Q: What does PBEsol give for NbNi4Co [F-43m]?
A: The elastic constant C44 is 131.3 GPa, the largest spin moment on one atom is 1.390 μB, the Poisson's ratio (Hill average) is 0.280, the longitudinal speed of sound in a polycrystal is 6.535 km/s, the transverse speed of sound in a polycrystal is 3.612 km/s and the elastic Debye temperature is 530.4 K.

Q: What does r²SCAN give for ZrSi<sub>4</sub>C<sub>5</sub> [#160]?
A: The energy of formation is -0.21 eV per atom.

Q: What does PBEsol give for LaTaN2O [Fmmm]?
A: The mean electron mass is 0.34 electron masses.

Task: estimate the PBEsol result for AlGeTaO6 [P42nm] (+1% uniaxial strain along [001]).
Answer: volume 10.1 Å³ per atom

Task: estimate the PBEsol result for Pd<sub>12</sub>AuIn<sub>3</sub> [#123].
Answer: calculated band gap 0.00 eV

Task: estimate the HSE06 result for Nb<sub>3</sub>Co<sub>3</sub>Pt<sub>2</sub> [#25].
Answer: calculated band gap 0.00 eV

Q: What does PBEsol give for C<sub>4</sub>H<sub>7</sub>I<sub>2</sub>NTe<sub>2</sub> [#9] (+3.6% strain along [001], no Poisson relaxation)?
A: The calculated smallest direct gap is 1.753 eV.

Task: estimate the PBEsol result for HfFe<sub>4</sub>Pt [#216] (noncollinear tetrahedral spin configuration).
Answer: net moment 0.00 μB per atom

Q: What does HSE06 give for Ca<sub>2</sub>TiSnPN<sub>3</sub> [#6] (biaxially strained by +2.4% in the (001) plane, cell otherwise fixed)?
A: The calculated band gap is 0.80 eV.

Q: What does PET-MAD-S 1.6 (machine-learned potential) give for ordered In<sub>0.75</sub>Al<sub>0.25</sub>P<sub>0.5</sub>Sb<sub>0.5</sub> [#8]?
A: The volume is 28.5 Å³ per atom.

Q: What does r²SCAN give for CdMgZn3O5 [P1] (+2.4% uniaxial strain along [010], other dimensions held)?
A: The energy relative to the unstrained cell is 4.363 meV/atom and the uniaxial stress, positive in tension is 4.679 GPa.

Q: What does LDA give for Ta<sub>5</sub>Ru [#65] (+3% [010]/[100] shear strain)?
A: The calculated band gap is 0.00 eV.

Q: What does PBEsol+D3(BJ) give for CuAgAl2S3Te [Cm] (remark: doubtful)?
A: The hole mass (harmonic mean over directions) is 0.487 m_e.

Q: What does HSE06 give for CrPSiO [Pmc21] (spins up-up-down-down)?
A: The net moment is 0.00 μB per atom.

Task: estimate the PBEsol result for Ti<sub>3</sub>ZrC<sub>3</sub> [#63].
Answer: lowest optical phonon at the zone centre (negative if imaginary) 162.6 cm⁻¹

Task: estimate the PBEsol result for PdAu<sub>3</sub>Ga<sub>6</sub> [#156] (cell parameters taken from PdAu<sub>3</sub>Sn<sub>6</sub>).
Answer: calculated band gap 0.00 eV

Task: estimate the r²SCAN result for ZrNbCAs [#164] (+2.4% equibiaxial strain in (10-10)).
Answer: density of states within about 0.4 eV of the Fermi level 0.371 states/eV per atom, energy relative to the unstrained cell 18.65 meV/atom and mean in-plane stress, positive in tension 7.605 GPa

Q: What does TM give for Nb<sub>2</sub>Ni [#69]?
A: The volume is 15.2 Å³ per atom.

Task: estimate the r²SCAN+D3(BJ) result for TiAsSe<sub>4</sub> [#10] (cell parameters taken from TiAsS<sub>4</sub>).
Answer: mean distance to the nearest neighbour 2.505 Å and mean distance from the Se site to its 3 nearest neighbours 2.523 Å

Q: What does HSEsol give for RhNiCu<sub>3</sub>Al<sub>5</sub> [#99] (+1% equibiaxial strain in (100)) (remark: doubtful)?
A: The energy relative to the unstrained cell is 0.425 meV/atom.

Task: estimate the MS0 result for Ba<sub>2</sub>CdAs<sub>2</sub> [#72].
Answer: hole mass (harmonic mean over directions) 0.514 m_e

Q: What does PBEsol give for Pd<sub>3</sub>Ni<sub>3</sub>Ag<sub>2</sub>AuSn<sub>6</sub> [#146] (biaxially strained by +2% in the (10-10) plane, cell otherwise fixed)?
A: The density of states within about 0.4 eV of the Fermi level is 0.376 states/eV per atom, the energy relative to the unstrained cell is 11.78 meV/atom and the mean in-plane stress, positive in tension is 5.002 GPa.

Q: What does CAM-B3LYP give for ordered Zn<sub>0.5</sub>Cd<sub>0.5</sub>Se<sub>2</sub> [#14] (+4.5% [001]/[010] shear strain)?
A: The calculated smallest direct gap is 4.586 eV.

Task: estimate the HSE06 result for CaLaSe2 [P4/mmm].
Answer: lowest optical phonon at the zone centre (negative if imaginary) 80.71 cm⁻¹